compound & symmetry & system & functional & remark & result \\
\hline
fluorinated monoclinic HfO$_2$($\bar{1}$11) at a coverage of 18.3 F nm⁻² & - & one impact of a neutral 35 eV Ar atom, normal incidence, aimed 0.1 Å from the highest atom (F), path passing 0.08 Å from F 1.8 Å above the top and 0.69 Å from Hf at the top, slab at 0 K, depth below the host's highest atom (negative above) & r2SCAN molecular dynamics & one trajectory, not a mean & shortest projectile–atom distance in the 1 fs snapshot 3.22 Å; shortest projectile–atom distance in the 6 fs snapshot 2.57 Å; shortest projectile–atom distance in the 11 fs snapshot 1.94 Å; shortest projectile–atom distance in the 16.6 fs snapshot 1.45 Å; shortest projectile–atom distance in the 19.4 fs snapshot 1.43 Å; shortest projectile–atom distance in the 42.1 fs snapshot 2.76 Å \\
BH$_3$/Pt(111) & - & - & optB88-vdW//rev-vdW-DF2 & the same calculation in rev-vdW-DF2 missed its lab check on binding energies & harmonic-oscillator adsorption free energy at 10 Pa, 200 °C -0.96 eV; harmonic-oscillator adsorption free energy at 10 Pa, 300 °C -0.71 eV; harmonic-oscillator adsorption free energy at 10 Pa, 400 °C -0.47 eV \\
near-interface O dangling-bond defect (O bonded to two Hf) with additional H in a-HfO$_2$/monolayer WS$_2$ & - & 1.4 Å into the a-HfO$_2$ from interface 2 & HISS & one site in one model; a lower structure may be missing; not checked against measurements & energy released on binding a free H atom, with the defect in charge state 0 both before and after 5.39 eV; H binding energy vs. the free atom, positive when bound, E$_F$ at the 1L-WS$_2$ VBM 5.39 eV; energy to remove the bound H as a free atom, with E$_F$ at mid-gap in monolayer WS$_2$ 4.39 eV; E$_b$ relative to an isolated H atom (positive if bound), E$_F$ at the conduction-band minimum of monolayer WS$_2$ 3.31 eV \\
Al$_2$Pt & Fm$\bar{3}$m & one N atom captured by the Al monovacancy, N coordinated by 4 Al, one Pt displaced from its lattice site onto the Al sublattice & PBEsol on rescaled r2SCAN geometries & not checked against measurements; the lowest interstitial has a host atom off its site, which may take a high barrier to reach; in the undisturbed crystal it would dissolve less, bind to vacancies much more strongly and perhaps move faster; a site further from the vacancy may bind it more & binding energy of interstitial nitrogen to the vacancy excluding ZPE (positive for attraction) 0.23 eV; N–vacancy binding energy (relative to interstitial N, positive for attraction, with r2SCAN ZPE correction) 0.22 eV \\
reaction Ir(MeCp)(cod)* → Ir(cyclo[C(CH2)CHCHCHCH])(cod)* + H* on Ir(211) precovered with 7.7 NH per nm² & - & 1.82 nm² cell, cod: 1,5-cyclooctadiene & optB88-vdW//rev-vdW-DF2 & the same calculation in rev-vdW-DF2 missed its lab check on clean surfaces' barriers; it binds differently on the clean surface & ΔE$_a$,app (covered − clean), with gas-phase reference states 3.86 eV \\
ZnGaInO$_4$ & P2/m & tungsten atom occupying a gallium lattice site, Ga and Zn ordered in rows, charge +2, spin 1/2, about Cs symmetry, nucleus: In with 6 O at 2.15 to 2.32 Å, 3.73 Å from the atom with the most spin & DD-PBE0 on HSE06 geometries & sensitive to the k-mesh; the isotropic part lacks core polarization & ¹¹⁵In isotropic hyperfine constant 78.5 MHz; ¹¹⁵In dipolar hyperfine coupling T (A∥ = A$_{iso}$ + 2T) 3.94 MHz \\
atomic P adsorbed on Al-terminated Ni2Al3(10-11) & - & - & rev-vdW-DF2 & - & shortest P–Al bond length between adsorbate and surface 2.41 Å \\
amorphous Ga-Zn-O with Ga:Zn = 1:1 & - & O atom (neighbours Ga at 1.91 Å (which has 4 O), Zn at 2.01 Å (5 O), Zn at 2.03 Å (4 O), Zn at 2.09 Å (4 O); 3.14 Å from the defect) at an O vacancy holding two H (charge 0; as two H on metals; the missing O was bonded to 2 Ga and 1 Zn; nearest metals Ga at 1.7 Å, Ga at 2.9 Å, Ga at 3.1 Å, Zn at 3.6 Å and Ga at 3.7 Å) & HSE06 on r2SCAN geometries & such values missed their lab check; a learned potential made the glass; includes a lasting rearrangement of the glass & ¹⁷O QCC (C_Q) 2.57 MHz; quadrupole asymmetry parameter η 0.86 \\
H/Si$_{0.5}$Ge$_{0.5}$(100)-(2×1) at a coverage of one H on each dimer atom & - & etch step (*Ge)2(*SiH)Ge• + FNO(g) → (*Ge)2(*SiH)GeF + NO(g) (the dangling bond taking F from FNO), 1.22 nm² slab model & HSE06-D3(BJ)//r2SCAN+rVV10 & not checked against measurements; one random arrangement of the alloy & E(adsorbed products) − E(separated reactants) -2.23 eV \\
ordered Mg$_{0.5}$Zn$_{0.5}$O & Pmc2$_1$ & gold atom occupying a zinc lattice site, ordered alloy & r2SCAN & this charge state isn't settled & Q$_{Bader}$(Au), q = +1 0.89 e \\
cubic La$_2$O$_3$ & - & interstitial tungsten atom & r2SCAN with HSE06 band edges & a lower state may be missing; spin-orbit coupling matters here, and is left out; less sure for a partly filled d or f shell; r2SCAN misplaces the host's 4f levels; the host's gap may be too narrow & trap level E$_t$ − E$_v$ (1+/0) 3.80 eV; donor ionization energy (1+/0) 1.12 eV \\
beta-Ga$_2$O$_3$ & - & indium atom occupying a gallium lattice site complexed with a lithium atom occupying a gallium lattice site, charge -1, spin 1/2, on the Ga site with 4 O at a mean 1.84 Å and the Ga site with 6 O at a mean 2.00 Å, about C1 symmetry, nucleus: O with 1 Ga at 1.98 Å, 1 Li at 2.00 Å and 1 In at 2.17 Å, with the most spin & r2SCAN on HSE06 geometries & - & ¹⁷O nuclear quadrupole coupling e²Qq/h -12.3 MHz; Voronoi spin population of the atom 0.795 electrons \\